Computed values

Formula & Symmetry & System & Method & Remark & Result \\
\hline
ZrAl & Cmcm & point defect N$_{\mathrm{i}}$ & LAK + defect scattering theory & not checked against measurements & average residual resistivity per at.% over crystal directions, dilute limit 15.5 μΩ cm per at.% \\
bare Ru(0001) & - & band of the scissor of CH2 bonded to C and S (one mode per cell) at the reacting site after the step EtSH → SEt* + H* (EtSH dissociates at a bond to H), 1.0 nm² cell & DFT-PBEsol & not checked against measurements; the product may have lower forms & IR intensity per cell with the field normal to the surface 0.6 km/mol \\
N interstitial at the Σ5 (210)[001] symmetric tilt grain boundary in CsCl-type NiAl & - & one solute per 0.73 nm² of boundary area & DFT-r2SCAN & not checked against measurements; the host has moments that may be an artifact & ΔW$_{sep}$ per solute atom (Rice-Wang), solute at the most stable site of either fracture surface, negative for embrittlement -0.58 eV; change in work of separation per area, solute in the most favourable surface site on either side of the fracture -0.13 J m-2; surface segregation energy from an interstitial site in bulk NiAl, solute at its most stable site on either fracture surface (negative if bound) -2.34 eV \\
diamond cubic Si & - & nearest-neighbor H$_{\mathrm{i}}$–N$_{\mathrm{i}}$ pair, charge 0, atom: Si with 1 N at 1.71 Å and 3 Si at 2.32 to 2.34 Å, 1.7 Å from the defect & r2SCAN ΔSCF & such values missed their lab check; one k-point can split like atoms by about 0.3 eV; the frozen core may make Si's shifts 10 to 20% too large & Si 2p core-level shift relative to the perfect crystal 0.17 eV; initial-state component of the silicon 2p XPS chemical shift, referenced to the defect-free host -0.05 eV; screening contribution to the Si 2p binding-energy shift with respect to the pristine crystal 0.22 eV \\
gas-phase reaction SbEt3 + HF → SbEt2F + C2H6 & - & - & r2SCAN-D4//PBE0-D3(BJ) & not checked against measurements & reaction enthalpy at 298 K -89.8 kJ mol⁻¹ \\
β-Si$_{3}$N$_{4}$ & - & nearest-neighbor Vac$_{\mathrm{N}}$–Vac$_{\mathrm{Si}}$ pair, charge 0, spin 1/2, on the N site with 3 Si at a mean 1.73 Å, about Cs symmetry, nucleus: Si with 4 N at 1.71 to 1.75 Å, 1.71 Å from the atom with the most spin, mean of 2 alike & PBEsol on HSE06 geometries & the isotropic part lacks core polarization & ²⁹Si isotropic hf coupling (A$_{xx}$ + A$_{yy}$ + A$_{zz}$)/3 20.0 MHz; b(²⁹Si) (A∥ = a + 2b) -1.39 MHz \\
amorphous InGaZnO4 (cooled at 3 K/ps) & - & O atom (neighbours Zn at 1.95 Å (which has 4 O), In at 2.01 Å (4 O), In at 2.09 Å (5 O)), defect-free, quenched sample 2, 1 eV broadening, energy scale calibrated to ZnO's measured peak & r2SCAN with a full core hole & not checked against measurements; a learned potential made the glass & σ$_{peak}$ (O K-edge absorption, 1st of 2 peaks) 1.00 Mb; O K-edge XAS peak cross-section (peak 2 of 2) 0.68 Mb \\
N,N'-dimethylacetamidine adsorbed on hydroxylated α-Al2O3(0001), with 15.3 bridging OH per nm² & - & intact molecule, surface coverage 0.73 nm^-2 & HSE06-D3//r2SCAN+rVV10 & not checked against measurements & energy of adsorption, negative when adsorption is favorable -0.95 eV \\
gaseous InMe2(SMe)⁻ & - & doublet, anion of: (methanethiolato)dimethylindium & ωB97X-D3(BJ) & - & In(center)–C(ligand) distance 2.213 angstrom; distance between the indium and sulfur atoms 2.517 angstrom; C-In-C bond angle 112 deg; angle between the In–C and In–S bonds 104 deg \\
TiC & Fm$\bar{3}$m & Co$_{\mathrm{i}}$ diffusion & PBEsol on r2SCAN geometries & not checked against measurements & migration barrier in all three dimensions 0.83 eV; solution energy at the highest saddle point, relative to bulk Co 6.43 eV \\
AuCu3-type YTl$_{3}$ & - & structure optimized with r2SCAN & DFT-r2SCAN & - & specific Sharvin conductance, (001) plane 0.638 ×10¹⁵ S/m²; specific Sharvin conductance, (110) plane 0.644 ×10¹⁵ S/m²; specific Sharvin conductance, (111) plane 0.631 ×10¹⁵ S/m² \\
excess Ga atom in non-crystalline AlN & - & charge +2, Fermi level at the gap centre, ⟨lowest-energy site⟩ averaged over the simulation cells & DD-PBE0 on r2SCAN geometries & not checked against measurements; a learned potential made the glass; charge or spin leaves the guest in some cells & formation energy with μ_Ga set to the energy of an isolated Ga atom -0.70 eV \\
pre-reaction complex of the gas-phase reaction Al(CH$_{3}$)$_{3}$ + Si(O)(OSiH$_{3}$)$_{3}$ → Al(CH$_{2}$)(CH$_{3}$)$_{2}$ + Si(OH)(OSiH$_{3}$)$_{3}$ & - & doublet; second reactant: a molecular model of a non-bridging oxygen, which is an Si-O radical; surface modeled: silica & ωB97X-D3(BJ) & - & molar entropy at 298 K and 1 bar referenced to the isolated reactants -188.7 J/(mol K); length of the additional Al-O bond between the two reactants 1.73 angstrom; MBO of the extra Al–O bond between the two reactants 0.98; net charge of the first reactant fragment from Hirshfeld population analysis 0.34 e; total spin population on the atoms of the first reactant 0.98 \\
Si2N2O & Cmc21 & Fe on Si's site, charge +1, spin 3/2, about C1 symmetry, nucleus: N with 2 Si at 1.75 to 1.76 Å and 1 Fe at 1.79 Å, 1.79 Å from the atom with the most spin & r2SCAN on HSE06 geometries & the ground state is unsure & quadrupolar coupling constant C$_{Q}$ for nitrogen-14 1.58 MHz; local spin population from Voronoi analysis 0.157 electrons \\
beta-SiC & - & nearest-neighbor O$_{\mathrm{C}}$–Vac$_{\mathrm{C}}$ pair, 3C polytype, charge +1, spin 1/2, about Cs symmetry, nucleus: O with 3 Si at 1.84 to 1.85 Å, part of the defect, 3.72 Å from the atom with the most spin & DD-PBE0 on HSE06 geometries & - & isotropic part of the ¹⁷O hyperfine tensor 3.93 MHz; anisotropic ¹⁷O hyperfine coupling constant b (A∥ = a + 2b) 0.19 MHz; quadrupolar coupling constant χ of oxygen-17 6.45 MHz; local spin population from Voronoi analysis -0.004 electrons \\
RhAl & Pm$\bar{3}$m & unsupported nanowire of diameter 0.49 nm with its axis along [110], made, 6 atoms/cell, cell formula Al$_{3}$Rh$_{3}$ & RPBE on rescaled r2SCAN geometries & this method missed its lab check on elements' work functions; counted from a Fermi level inside its gap & WF 4.29 eV \\
polar orthorhombic HfO$_{2}$ (space group Pca2_1) with 6.25% of the cations replaced by Al and 6.25% by V & - & no applied stress, random alloy modelled by one Hf$_{28}$Al$_{2}$V$_{2}$O$_{64}$ SQS, single-domain, axis convention: 1 the longest axis, 3 parallel to P on the fluorite-referenced branch & DFT-HSE06 & not checked against measurements; the polar phase is strongly distorted & e33 -2.45 C/m2; e31 -4.13 C/m2; e32 -1.72 C/m2; e15 -0.72 C/m2; e24 0.60 C/m2 \\
bare TiN(100) & - & F atom (in C5H2F5O2; bonded to C; one of 4 alike) of reacted hexafluoroacetylacetone (enol) (split into C5H2F5O2 (on Ti) and F (on Ti)), coverage 0.86 per nm² & PBEsol ΔSCF on r2SCAN+rVV10 geometries & its lab check passed, but had no case like this; other products may be lower & E$_{B}$(F 1s) (E$_{F}$ = 0, calibrated to one experimental line) 688.79 eV \\
Y$_{3}$Ni$_{4}$B$_{4}$C$_{3}$ & I4/mmm & structure optimized with r2SCAN & LAK & - & specific Sharvin conductance, (001) plane 0.276 ×10¹⁵ S/m²; specific Sharvin conductance, (100) plane 0.362 ×10¹⁵ S/m²; specific Sharvin conductance, (110) plane 0.394 ×10¹⁵ S/m²; specific Sharvin conductance, (101) plane 0.361 ×10¹⁵ S/m²; specific Sharvin conductance, (111) plane 0.393 ×10¹⁵ S/m² \\
gas-phase dissociation SnCl3(OtBu) → SnCl3 + OtBu & - & - & B2GP-PLYP-D3(BJ)//ωB97X-D3(BJ) & not checked against measurements & bond dissociation energy at 0 K 3.27 eV \\
O at an interstitial site in amorphous In-Ga oxide (In:Ga = 2:1 at. ratio) & - & at a site where it rests at charge 0 as a peroxide ion, with O bonded to Ga at 2.02 Å, Ga at 2.02 Å, In at 2.30 Å, and O bonded to In at 2.20 Å, In at 2.21 Å & DD-PBE0 & a learned potential made the glass; not checked against measurements, and a related check on crystals missed; a single hole may be bound too weakly; one site in one model & effective correlation energy U -0.90 eV \\
amorphous 1:2:1 indium-gallium-zinc oxide & - & O atom (bonded to 1 In, 1 Ga and 1 Zn; to 1 In and 2 Ga without the defect; 3.03 Å from the defect) at interstitial H (charge -1; as H on metal; nearest metals Zn at 1.5 Å, Ga at 2.1 Å, In at 3.3 Å, Zn at 3.4 Å and Ga at 3.5 Å) & DFT-r2SCAN & such values missed their lab check; a learned potential made the glass; usually not the lowest form at this charge; includes a lasting rearrangement of the glass & ¹⁷O quadrupole coupling constant (C_Q) -3.91 MHz; electric field gradient asymmetry parameter 0.53 \\
an isolated pair of neutral C and Pb atoms & - & lowest electronic state found, positive if the Pb end is positive & scalar-relativistic r2SCAN & - & dipole moment with the atoms 0.2 Å apart 1.47 D; dipole moment with the atoms 0.25 Å apart 2.21 D; dipole moment with the atoms 0.3 Å apart 1.29 D; dipole moment with the atoms 0.35 Å apart 0.20 D; dipole moment with the atoms 0.4 Å apart -1.01 D; dipole moment with the atoms 0.45 Å apart -2.28 D \\
a-InZnO (In:Zn = 1:2) & - & In atom (with a share of the trapped electrons; neighbours O at 2.14, 2.15 and 2.17 Å; nearest metal Zn at 2.63 Å; 1.3 Å from the defect) at an O vacancy (charge 0; the missing O was bonded to 1 In and 3 Zn; nearest metals In at 1.3 Å, Zn at 1.7 Å, Zn at 2.4 Å, Zn at 2.6 Å and Zn at 3.5 Å) & LAK ΔSCF on r2SCAN geometries & not checked against measurements; a learned potential made the glass & core-electron binding energy shift ΔCEBE of In 3d from the In mean in the defect-free film 0.25 eV \\